Simulation summary

ωB97X predicts that a neutral Ga-on-B antisite (site 1 of 3) in GaAl4B3N8 (space group Cm) (32-atom cell) has a calculated widest gap near the Fermi level of 11.06 eV and a calculated gap between filled and empty levels of 11.06 eV.
HSE06 gives the Zn_Cd⁰ defect in cadmium zinc sulfide (CdZn5S6) (space group Cm, #8) (supercell of 48 atoms) a calculated widest gap near the Fermi level of 3.050 eV and a calculated gap between filled and empty levels of 3.050 eV.
r2SCAN+D3(BJ) gives the Ga_In defect in In2Si2O7 (space group C2/m, #12) (1-in-8 replacement) a calculated widest gap near the Fermi level of 3.732 eV and a calculated gap between filled and empty levels of 3.732 eV.
HSE06 predicts that rubidium lithium indium fluoride (Rb2LiInF6) (space group Fm-3m, #225) has a calculated widest gap near the Fermi level of 7.846 eV and a calculated gap between filled and empty levels of 7.846 eV.